{"formula": "GaMnNa2S4", "sg": "I-4", "xc": "HSE06", "calculated VBM–CBM gap [eV]": 1.82}
{"formula": "Pt3NiLa3", "sg": "Imm2", "xc": "r2SCAN", "calculated VBM–CBM gap [eV]": 0.00}
{"formula": "Ru3V2", "sg": "I4/mmm", "xc": "r2SCAN", "calculated VBM–CBM gap [eV]": 0.00}
{"formula": "Rb2ZnTe2", "sg": "Ibam", "xc": "HSE06", "calculated VBM–CBM gap [eV]": 3.00}
{"formula": "NiFe", "sg": "Fd-3m", "xc": "r2SCAN", "calculated VBM–CBM gap [eV]": 0.00}
{"formula": "C7H6S5", "sg": "P-1", "xc": "HSE06", "calculated VBM–CBM gap [eV]": 2.10}
{"formula": "Hf3SiC2", "sg": "P63/mmc", "xc": "HSE06", "calculated VBM–CBM gap [eV]": 0.00}
{"formula": "V3Mg4CaO12", "sg": "Cc", "xc": "HSE06", "calculated VBM–CBM gap [eV]": 2.69}
{"formula": "GaPd6La2", "sg": "R-3m", "xc": "r2SCAN", "calculated VBM–CBM gap [eV]": 0.00}
{"formula": "Y2Pd12Ga7", "sg": "P-3", "xc": "r2SCAN", "calculated VBM–CBM gap [eV]": 0.00}
{"formula": "C20H22Ag2F12O4S4", "sg": "P-1", "xc": "HSE06", "calculated VBM–CBM gap [eV]": 3.73}
{"formula": "C8H10Cl6Mo2O5S", "sg": "P-1", "xc": "r²SCAN+rVV10", "calculated VBM–CBM gap [eV]": 1.67}
{"formula": "In2SrAs2O7", "sg": "R32", "xc": "r2SCAN", "calculated VBM–CBM gap [eV]": 3.38}
{"formula": "Pb2B2O5", "sg": "P1", "xc": "r2SCAN", "calculated VBM–CBM gap [eV]": 3.10}
{"formula": "In4MnZnS8", "sg": "Cm", "xc": "HSE06", "calculated VBM–CBM gap [eV]": 1.65}
{"formula": "AgNiSc2", "sg": "Fm-3m", "xc": "r2SCAN", "calculated VBM–CBM gap [eV]": 0.00}